Q: What does r2SCAN+D3(BJ) give for Al-site Si in InGaAl₂N₄ (#121) (1-in-8 replacement)?
A: The substitution energy E_sub is 2.17 eV.

Q: What does BEEF-vdW give for a (101̄0) slab of CaCuBi (#186) (15.9 Å slab) (remark: doubtful: it includes the strain energy of another functional's geometry)?
A: The surface energy per unit area is 0.83 J/m2.

Task: estimate the BEEF-vdW result for Zr₆C₂N₃O (#12) (remark: doubtful: it includes the strain energy of another functional's geometry).
Answer: ΔHf -1.64 eV/atom

Q: What does MACE-MPA-0 (machine-learned potential) give for Zr3Co2Cu3 (P-62m)?
A: The lowest zone-centre optic mode frequency (negative when imaginary) is 106.0 1/cm.

Task: estimate the r2SCAN result for La₃LuCo₂Sn₅ (#8).
Answer: volume per atom 25.1 Å³/atom

Q: What does HSE06 give for a (100) slab of SrRhGe₃ (#107) (4.4 Å slab)?
A: The computed VBM–CBM gap is 0.00 eV.

Task: estimate the HSEsol result for a (110) slab of lithium aluminum diselenide (LiAlSe₂) (#122) (8.3 Å slab).
Answer: conduction band minimum below the vacuum level 3.03 eV

Task: estimate the AM05 result for Se-site I (site 2 of 3) in Cd₂Zn₄S₃Se₃ (#6) (1-in-6 replacement).
Answer: computed largest Eg near the Fermi energy 0.855 eV and computed gap between the highest occupied and lowest unoccupied levels 0.000 eV

Task: estimate the rev-vdW-DF2 result for La14YAl (P4/mmm).
Answer: N(E) within ~0.4 eV of EF 1.412 states/eV per atom

Task: estimate the r2SCAN result for the (110) surface of NbV4Mn5 (P4/mmm) (8.1 Å film) (remark: doubtful).
Answer: average nearest-neighbor distance 2.504 Å, height difference between the highest and lowest nuclei in the film 7.141 Å and smallest interatomic separation 2.490 Å

Q: What does DD-RSH-CAM give for Hf-site Nb (site 2 of 2) in Hf₃ZrO₈ (#121) (1-in-12 replacement)?
A: The computed largest Eg near the Fermi energy is 3.191 eV, the computed gap between the highest occupied and lowest unoccupied levels is 3.007 eV and the net spin magnetisation per cell is 1 μ_B.

Task: estimate the r2SCAN result for MgHgPbGeAs₄ (#5).
Answer: mean interatomic distance between germanium and its 4 nearest neighbouring atoms 2.447 Å

Task: estimate the HSE06 result for Sn-site Bi (4-fold site) in Sn₂GeSi₃N₈ (#160) (1-in-4 replacement) (remark: doubtful: the moment doesn't fit the electron count, so bands are partly filled on this k-mesh).
Answer: computed largest Eg near the Fermi energy 0.405 eV, computed gap between the highest occupied and lowest unoccupied levels 0.000 eV, net spin magnetisation per cell 0.750 μ_B and largest atomic spin magnetic moment 0.243 μ_B

Task: estimate the HSE12 result for a (112̄0) slab of Na₄AgI₅ (#166) (8.9 Å slab).
Answer: conduction band minimum below the vacuum level 2.24 eV

Task: estimate the HSE06 result for Pb₃Sn₂S₅ (#12).
Answer: ΔHf -0.46 eV/atom

Task: estimate the r2SCAN result for a (110) slab of barium metatantalate (BaTa₂O₆) (#12) (14.3 Å slab).
Answer: computed VBM–CBM gap 4.70 eV
As measured, bulk BaTa2O6 (orthorhombic) has a band gap of 4.1 eV.